N4 Sc1 Ta1 Ti2 (space group P2/m) / DFT-r2SCAN / formation enthalpy -1.80 eV atom⁻¹
Ba2 Lu1 O6 U1 (space group Fm-3m) / r2SCAN+U / largest sphere-integrated spin magnetic moment 0.89 μB
CsC4O3N2H4I (space group P-1) / r2SCAN shifted to the HSE06 gap / threshold energy for direct absorption of 1 per micrometer 3.96 eV / calculated onset–gap separation (E_onset − E_gap) 0.12 eV / threshold energy for direct absorption of 10 per micrometer 6.12 eV / 589 nm absorption coefficient due to k-conserving transitions 0.00 per μm / theoretical maximum power conversion efficiency of a 0.5 μm thick solar cell from direct absorption 0.1 %
Au1 O4 Y2 (space group I4/mmm) / DFT-r2SCAN / formation enthalpy -2.63 eV atom⁻¹
Mg2 Pt1 Zn1 (space group I-4m2) / DFT-r2SCAN / mean atomic volume 15.9 A^3/atom
Se6 Sn1 Tl2 U2 (space group C2/m) / r2SCAN+rVV10 / average Bader volume per Tl atom 32.1 Å3 / average Bader volume per U atom 21.1 Å3 / average Bader volume per Sn atom 23.9 Å3 / average Bader volume per Se atom 34.9 Å3
Ag1 C3 Ti4 (space group P63/mmc) / DFT-r2SCAN (remark: metallic, and in good metals electrons carry most of the heat) / ratio of bulk modulus to shear modulus 1.92 / longitudinal sound velocity v_L 7.07 km/s / transverse sound velocity 3.92 km/s / Debye sound velocity v_D 4.36 km/s / T_Debye 564 K / glass limit of κ_lat 1.6 W/m-K
TaNi4Zn5 (space group P4/mmm) / DFT-r2SCAN / formation enthalpy -0.19 eV atom⁻¹
Al2 B2 Na2 O7 (space group P-31c) / DFT-r2SCAN / pressure derivative of the band gap 39.9 meV/GPa / calculated V(dE_g/dV) -2.69 eV / calculated direct band gap deformation potential ∂E_g,dir/∂ln V -3.06 eV / bulk modulus 67.3 GPa
P4 Sc3 Y1 (space group Cmmm) / DFT-r2SCAN / R at λ = 450 nm 39 % / R at λ = 550 nm 40 % / R at λ = 633 nm 41 % / R at λ = 650 nm 41 %
SrAgZn11 (space group C2/m) / DFT-r2SCAN / minimum Zn–Zn interatomic distance 2.57 Å / nearest-neighbour Ag–Zn distance 2.59 Å / nearest-neighbour Sr–Zn distance 3.24 Å
Ba1 N4 Pr1 Tc1 (space group P21/m) / r2SCAN shifted to the HSE06 gap (remark: 4f levels left out) / calculated onset–gap separation (E_onset − E_gap) 0.28 eV / threshold energy for direct absorption of 10 per micrometer 3.42 eV / 589 nm absorption coefficient due to k-conserving transitions 0.00 per μm / theoretical maximum power conversion efficiency of a 0.5 μm thick solar cell from direct absorption 4.9 %
Ca2 Ir1 Zn7 (space group P-4m2) / DFT-r2SCAN / Ca 3d partial density of states at the Fermi level per eV per Ca atom 0.43 / Ir 5d partial density of states at the Fermi level per eV per Ir atom 0.49 / Zn 3d partial density of states at the Fermi level per eV per Zn atom 0.008
Co2 Ga4 Ni1 (space group I4/mmm) / DFT-r2SCAN / largest sphere-integrated spin magnetic moment 0.78 μB / energy of the lowest competing magnetic order relative to the lowest altermagnetic order -22 meV per magnetic atom
EuNi2Si2N (space group I4/mmm) / DFT-r2SCAN / real part of the relative permittivity at 633 nm -1.7 / imaginary relative permittivity (2nk) at 633 nm 6.9
Dy1 Po2 Tl1 (space group R-3m) / r2SCAN+rVV10 / electron DOS mass m_de 2.7 m₀ / effective density of states for electrons at T = 300 K 1.1e+20 per cm³ / energy separation to the next conduction band 0.37 eV / hole effective mass m_h* 0.18 m₀ / m_h* (DOS) 0.18 m₀ / hole effective density of states (Nv) at 300 K 1.9e+18 per cm³